Simulation summary

Formula, Case, Functional, Remark, Result
isolated neutral W–Pb atom pair, "lowest-energy state found, classical scattering from the repulsive branch, as a function of c.m. collision energy", scalar-relativistic MP2, "not checked against measurements; less sure, as one determinant describes the pair poorly", momentum-transfer cross section at 100 eV 5.97 Å²; momentum-transfer cross section at 300 eV 3.91 Å²
isolated neutral I–Cs atom pair, "lowest-energy state found, classical scattering from the repulsive branch, as a function of c.m. collision energy", scalar-relativistic LDA, not checked against measurements, momentum-transfer cross section at 100 eV 6.69 Å²; momentum-transfer cross section at 300 eV 4.05 Å²; momentum-transfer cross section at 1000 eV 2.19 Å²; momentum-transfer cross section at 3000 eV 1.15 Å²
isolated neutral Sc–Co atom pair, "lowest-energy state found, classical scattering from the repulsive branch, as a function of c.m. collision energy", scalar-relativistic ωB97M-V, not checked against measurements, momentum-transfer cross section at 100 eV 2.87 Å²; momentum-transfer cross section at 300 eV 1.79 Å²; momentum-transfer cross section at 1000 eV 0.992 Å²; momentum-transfer cross section at 3000 eV 0.497 Å²
isolated neutral Zn–Bi atom pair, "lowest-energy state found, classical scattering from the repulsive branch, as a function of c.m. collision energy", scalar-relativistic ωB97M-V, not checked against measurements, momentum-transfer cross section at 100 eV 4.83 Å²; momentum-transfer cross section at 300 eV 3.14 Å²; momentum-transfer cross section at 1000 eV 1.78 Å²; momentum-transfer cross section at 3000 eV 0.984 Å²
isolated neutral Fe–Rb atom pair, "lowest-energy state found, classical scattering from the repulsive branch, as a function of c.m. collision energy", scalar-relativistic MP2, "not checked against measurements; less sure, as one determinant describes the pair poorly; far from CCSD(T), as second order isn't enough", momentum-transfer cross section at 100 eV 3.73 Å²; momentum-transfer cross section at 300 eV 2.37 Å²; momentum-transfer cross section at 1000 eV 1.31 Å²; momentum-transfer cross section at 3000 eV 0.664 Å²
an isolated pair of neutral N and Ba atoms, "lowest electronic state found, classical scattering by the repulsive part of the potential, by centre-of-mass energy", scalar-relativistic PBE0, not checked against measurements, momentum-transfer cross section at 100 eV 3.07 Å²; momentum-transfer cross section at 300 eV 1.83 Å²; momentum-transfer cross section at 1000 eV 0.872 Å²; momentum-transfer cross section at 3000 eV 0.392 Å²
isolated neutral B–In atom pair, "lowest-energy state found, classical scattering from the repulsive branch, as a function of c.m. collision energy", scalar-relativistic CCSD(T), not checked against measurements, momentum-transfer cross section at 100 eV 2.57 Å²; momentum-transfer cross section at 300 eV 1.45 Å²; momentum-transfer cross section at 1000 eV 0.672 Å²; momentum-transfer cross section at 3000 eV 0.285 Å²
isolated neutral Ne–Lu atom pair, "lowest-energy state found, classical scattering from the repulsive branch, as a function of c.m. collision energy", scalar-relativistic MP2, "not checked against measurements; less sure, as one determinant describes the pair poorly", momentum-transfer cross section at 100 eV 3.24 Å²; momentum-transfer cross section at 300 eV 1.90 Å²; momentum-transfer cross section at 1000 eV 1.00 Å²; momentum-transfer cross section at 3000 eV 0.499 Å²
isolated neutral Ar–Cd atom pair, "lowest-energy state found, classical scattering from the repulsive branch, as a function of c.m. collision energy", scalar-relativistic PBE0, not checked against measurements, momentum-transfer cross section at 100 eV 4.24 Å²; momentum-transfer cross section at 300 eV 2.51 Å²; momentum-transfer cross section at 1000 eV 1.34 Å²
an isolated pair of neutral Na and Mn atoms, "lowest electronic state found, classical scattering by the repulsive part of the potential, by centre-of-mass energy", scalar-relativistic MP2, "not checked against measurements; less sure, as one determinant describes the pair poorly", momentum-transfer cross section at 100 eV 2.81 Å²; momentum-transfer cross section at 300 eV 1.51 Å²; momentum-transfer cross section at 1000 eV 0.697 Å²; momentum-transfer cross section at 3000 eV 0.319 Å²
isolated neutral Ru–Cd atom pair, "lowest-energy state found, classical scattering from the repulsive branch, as a function of c.m. collision energy", scalar-relativistic MP2, not checked against measurements, momentum-transfer cross section at 100 eV 5.07 Å²; momentum-transfer cross section at 300 eV 3.24 Å²; momentum-transfer cross section at 1000 eV 1.85 Å²; momentum-transfer cross section at 3000 eV 1.02 Å²
isolated neutral As–Hf atom pair, "lowest-energy state found, classical scattering from the repulsive branch, as a function of c.m. collision energy", scalar-relativistic PBE0, not checked against measurements, momentum-transfer cross section at 100 eV 4.67 Å²; momentum-transfer cross section at 300 eV 2.97 Å²; momentum-transfer cross section at 1000 eV 1.68 Å²; momentum-transfer cross section at 3000 eV 0.941 Å²